Simulation summary

Q: What does r²SCAN+rVV10 with dielectric-dependent hybrid r²SCAN band edges give for I-42d CuAlS2(110) on F-43m ZnS(110)?
A: The band offset VBM(CuAlS2) − VBM(ZnS) is 0.85 eV.

Q: What does r2SCAN meta-GGA give for GdSi2 deposited on Si(001), with segregated Ge?
A: The interface energy is 0.71 J/m².

Task: estimate the r²SCAN with HSE06 band edges result for CuGa2 deposited on InP(001) (remark: this method failed its lab check).
Answer: n-SBH 0.40 eV and p-SBH 0.94 eV

Task: estimate the r²SCAN+rVV10 result for a film of TiAl3(112) on CaO2(001).
Answer: d_min (film–substrate) 1.79 Å and interface dipole potential step ΔV 1.14 eV

Task: estimate the r2SCAN meta-GGA result for largely disordered CaIr on amorphous HfO2 (remark: a learned potential made the glass).
Answer: electrode work function (WF) after interface cleavage 2.879 eV and unrelaxed work of separation 3.533 J/m²

Task: estimate the r²SCAN+rVV10 with HSE06 band edges result for a PaOBr3(001)/RbSmSe2(10-11) stack (remark: 4f levels left out).
Answer: band offset VBM(PaOBr3) − VBM(RbSmSe2) -1.71 eV and band offset CBM(PaOBr3) − CBM(RbSmSe2) -1.42 eV

Task: estimate the r2SCAN meta-GGA result for HfSi2 deposited on Si(110).
Answer: interface energy 1.25 J/m²

Task: estimate the HSE06+SOC result for a Zn0.5625Mg0.4375Se/Hg0.1875Mg0.8125S heterostructure on GaAs(001).
Answer: band offset CBM(Hg0.1875Mg0.8125S) − CBM(Zn0.5625Mg0.4375Se) -0.377 eV, band offset VBM(Zn0.5625Mg0.4375Se) − VBM(Hg0.1875Mg0.8125S) 0.802 eV, calculated energy gap of Zn0.5625Mg0.4375Se 2.770 eV and calculated energy gap of Hg0.1875Mg0.8125S 3.195 eV

Q: What does r²SCAN+rVV10 give for a film of Ni3Se2(10-11) on HfSi(110)?
A: The work of separation per unit area is 2.17 J/m², the d_min (film–substrate) is 2.14 Å and the interfacial contact potential is 0.57 eV.

Task: estimate the r²SCAN with HSE06 band edges result for crystalline Mo3AlC4 in contact with a-HfO2, with 7 O/nm² at the interface (remark: a learned potential made the glass; doubtful).
Answer: p-SBH 3.857 eV

Q: What does r2SCAN meta-GGA give for N in place of Ge at the interface of GaAs on Ge(001) (0.78×10¹⁴ per cm²)?
A: The energy of segregation from the germanium interior to the interface is -0.49 eV.

Q: What does r²SCAN+rVV10 with HSE06 band edges give for ThRh3(100) on a tetragonal GeO2(100) substrate (remark: this method failed a lab check: a barrier's change between two metals on one substrate)?
A: The n-SBH is 0.63 eV and the p-SBH is 3.12 eV.